Computed values

## orthorhombic AlPt in Pmma, no. 51, using the CoPt cell parameters
PBEsol results
density of states within about 0.4 eV of the Fermi level: 0.262 states/eV per atom
highest zone-centre vibration of the computed cell: 387.9 cm⁻¹

## monoclinic Ca3HfZr2Bi6 in C2/m, no. 12
HSE06 results
formation energy: -0.7 eV/atom

## rhombohedral MgHg3ZnTe5 in R3m, no. 160
r2SCAN results
theoretical band gap: 0.2 eV

## trigonal Ga3NPSb in P3m1, no. 156, under an applied pressure of 4 GPa
r2SCAN results
lattice constant a: 3.720 Å
lattice constant c: 9.448 Å
density: 5.513 g/cm³
mean distance to the nearest neighbour: 2.189 Å
shortest distance from Ga to its first shell of neighbours: 1.936 Å
longest distance from Ga to its first shell of neighbours: 2.506 Å

## tetragonal Na2TlNbO4 in I-42m, no. 121
LDA results
volume: 16 Å³/atom

## trigonal MgPd3Ag2 in P-3m1, no. 164
PBEsol+SOC results
theoretical band gap: 0.0 eV

## orthorhombic Zn3Se2Te in Pmm2, no. 25
HSE06 results
theoretical band gap: 2.0 eV

## monoclinic MgHg3RhNi in C2/m, no. 12
BLYP results
density of states within about 0.2 eV of the Fermi level: 0.448 states/eV per atom

## cubic AlVO4 in F-43m, no. 216, ε_biax = +2% in the (001) plane, all other strains zero
BLYP+U results
energy relative to the unstrained cell: 10.13 meV/atom
mean in-plane stress, positive in tension: 3.593 GPa

## orthorhombic RbSc2Cl7 in Cmmm, no. 65, -3% biaxial strain parallel to (001)
r2SCAN results
mean electronic relative permittivity: 3.533
long-wavelength refractive index (mean over directions): 1.880

## monoclinic Zr2TaNbO8F2 in P2, no. 3, +0.75% biaxial strain parallel to (001)
PBEsol results
theoretical band gap: 3.2 eV

## tetragonal B2NAs in P-4m2, no. 115, under an applied pressure of 2.5 GPa
GFN1-xTB (tight binding) results
theoretical smallest direct gap: 2.299 eV